Within DFT (LDA), Sr2SiGeF2 (Cm) (remark: doubtful: it includes the strain energy of another functional's geometry) is found to have an alloy formation enthalpy from the R-3m parent compounds SrGeF and SrSiF of 4.163 meV per atom.